Simulation summary

1. tetragonal magnesium indium selenide (MgIn<sub>2</sub>Se<sub>4</sub>) (I-4): r2SCAN+D3(BJ) (remark: doubtful: it includes the strain energy of another functional's geometry) enthalpy of formation -0.92 eV atom⁻¹
2. hexagonal InGaO3 (P63/mmc): LDA computed smallest direct gap 1.741 eV [measured: InGaO3 (β-Ga2O3 type, C2/m): band gap 3.3 eV (approximate)]
3. triclinic GaInAs<sub>2</sub>O<sub>8</sub> (P-1): PBEsol lowest zone-center optical phonon frequency (negative if imaginary) 105.5 cm-1
4. tetragonal In<sub>3</sub>CuSb<sub>2</sub>S<sub>2</sub> (P-4m2): SevenNet-l3i5 (machine-learned potential) elastic constant C<sub>44</sub> 19.44 GPa, Hill-averaged Poisson ratio 0.366, polycrystalline longitudinal sound velocity 3.647 km/s, speed of sound (shear waves, polycrystal) 1.677 km/s, Debye characteristic temperature from elastic data 184.2 K